{"formula": "adsorbed 3-atom Co cluster on the clean hexagonal La2O3 (0001) facet", "case": "most stable structure located, not reacted with the substrate", "xc": "r2SCAN+rVV10", "remark": "this method missed its lab check; the reference is hcp Co, though this method puts fcc lower", "excess energy per atom relative to the bulk metal [eV]": 2.02}
{"formula": "Co4 cluster on a (101)-oriented α-cristobalite SiO2 substrate with NH2 at an areal density of 4.9 nm⁻²", "case": "most stable structure located, not reacted with the substrate", "xc": "r2SCAN+rVV10", "remark": "this method missed its lab check; may include a change of the surface itself; rests on an intact structure that is metastable against reacting with the surface; the surface is metastable, as it has a lower form; the reference is hcp Co, though this method puts fcc lower", "excess energy per atom relative to the bulk metal [eV]": 2.47}